formula	space group	theory	calculated onset above band gap [eV]	onset of direct absorption at 10 per μm [eV]	direct absorption at 589 nm [per μm]	efficiency of an ideal solar cell 0.5 μm thick by direct absorption [%]
CsRbHgF6	P3m1	r²SCAN shifted to the HSE06 gap	0.04	3.47	0.00	5.9